ωB97M-V//ωB97X-D3(BJ) gives the gas-phase dissociation HfCl3(OH) → HfCl3 + OH (remark: not checked against measurements) a dissociation energy at 0 K of 5.78 eV.

PBE0-D3(BJ)//ωB97X-D3(BJ) predicts that the gas-phase dissociation SiCl(OH)2 → SiCl(OH) + OH (remark: not checked against measurements) has a dissociation energy at 0 K of 3.47 eV.

PBE0-D3(BJ)//ωB97X-D3(BJ) predicts that the dissociation of gaseous BCl(AsH₃) into BCl and AsH₃ (remark: not checked against measurements; the neutral has a lower form) has a dissociation energy at 0 K of 0.09 eV.

PBE0-D3(BJ)//ωB97X-D3(BJ) predicts that the gas-phase dissociation Al(OMe)2 → Al(OMe) + OCH3 (remark: not checked against measurements) has a dissociation energy at 0 K of 2.63 eV.

ωB97M-V//ωB97X-D3(BJ) gives the gas-phase dissociation Cu(NH2)(acac) → Cu(acac) + NH2 (acac: acetylacetonato) (remark: not checked against measurements; the double hybrid and the other functionals disagree) a dissociation energy at 0 K of 2.35 eV.

ωB97M-V//ωB97X-D3(BJ) predicts that the gas-phase dissociation GaCl(OMe) → Ga(OMe) + Cl (remark: not checked against measurements) has a dissociation energy at 0 K of 2.08 eV.

PBE0-D3(BJ)//ωB97X-D3(BJ) gives the gas-phase dissociation RhCp(CO)2 → RhCp(CO) + CO (remark: not checked against measurements; a ground state's spin is unsure) a dissociation energy at 0 K of 2.44 eV.

CCSD(T)//ωB97X-D3(BJ) predicts that the gas-phase dissociation AlCl(NHtBu) → AlCl + NHtBu (remark: not checked against measurements) has a dissociation energy at 0 K of 2.23 eV.

B2GP-PLYP-D3(BJ)//ωB97X-D3(BJ) gives Si(O)H₂ → SiH₂ + O (gas phase) (remark: not checked against measurements) a dissociation energy at 0 K of 6.31 eV.

CCSD(T)//ωB97X-D3(BJ) gives the gas-phase reaction Ni(allyl) → Ni + allyl (remark: not checked against measurements) a dissociation energy at 0 K of 2.31 eV.

ωB97M-V//ωB97X-D3(BJ) gives the gas-phase dissociation AlMe(dmae) → AlMe + dmae (dmae: 2-dimethylaminoethoxo) (remark: not checked against measurements) a dissociation energy at 0 K of 3.87 eV.

ωB97M-V//ωB97X-D3(BJ) gives InHFCl → InHF + Cl (gas phase) (remark: not checked against measurements) a dissociation energy at 0 K of 3.93 eV.

B2GP-PLYP-D3(BJ)//ωB97X-D3(BJ) gives the gas-phase dissociation GaH2(NMe3) → GaH2 + NMe3 (remark: not checked against measurements) a dissociation energy at 0 K of 0.98 eV.

B2GP-PLYP-D3(BJ)//ωB97X-D3(BJ) predicts that the gas-phase dissociation MoClI → MoI + Cl (remark: not checked against measurements) has a dissociation energy at 0 K of 3.86 eV.

ωB97M-V//ωB97X-D3(BJ) predicts that the gas-phase dissociation BH(NMe3) → B(NMe3) + H (remark: not checked against measurements; a ground state's spin is unsure) has a dissociation energy at 0 K of 3.69 eV.

B2GP-PLYP-D3(BJ)//ωB97X-D3(BJ) predicts that the gas-phase dissociation GeMe(OMe) → Ge(OMe) + CH3 (remark: not checked against measurements) has a dissociation energy at 0 K of 2.75 eV.

ωB97M-V//ωB97X-D3(BJ) predicts that the gas-phase dissociation CH2(SiH3)2 → CH2SiH3 + SiH3 (parent molecule: 1,3-disilapropane) (remark: not checked against measurements) has a dissociation energy at 0 K of 3.77 eV.

B2GP-PLYP-D3(BJ)//ωB97X-D3(BJ) predicts that the gas-phase dissociation SiFClI → SiFCl + I (remark: not checked against measurements) has a dissociation energy at 0 K of 1.34 eV.

PBE0-D3(BJ)//ωB97X-D3(BJ) predicts that the gas-phase dissociation Se(NMe2)2 → Se(NMe2) + NMe2 (remark: not checked against measurements) has a dissociation energy at 0 K of 1.70 eV.

PBE0-D3(BJ)//ωB97X-D3(BJ) gives the gas-phase dissociation GaH3(NMe3) → GaH3 + NMe3 (remark: not checked against measurements) a dissociation energy at 0 K of 1.05 eV.

r2SCAN-D4//ωB97X-D3(BJ) gives the gas-phase dissociation Zr(NMe2)(OH)3 → Zr(OH)3 + NMe2 (remark: not checked against measurements) a dissociation energy at 0 K of 3.46 eV.

CCSD(T)//ωB97X-D3(BJ) gives (CuI)2(g) → 2 CuI(g) (remark: not checked against measurements) a dissociation energy at 0 K of 2.52 eV.

CCSD(T)//ωB97X-D3(BJ) gives TiH₂F₂ → TiH₂F + F (gas phase) (remark: not checked against measurements) a dissociation energy at 0 K of 6.19 eV.

ωB97M-V//ωB97X-D3(BJ) gives CH₃CHFCH₃ → CH₃CHFCH₂ + H (gas phase) (parent molecule: 2-fluoropropane) (remark: not checked against measurements) a dissociation energy at 0 K of 4.37 eV.